DFT results

[optB88-vdW] CaIr4Zn8 (I4/mmm, No. 139), Ca_Ir (q = 0) defect, 26-atom simulation cell, with respect to the elemental phases (remark: doubtful: it includes the strain energy of another functional's geometry): formation energy = 1.6 eV
[HSE06] YPd2Ga, thin (100)-oriented layer, roughly 7 angstroms thick: calculated band gap = 0.0 eV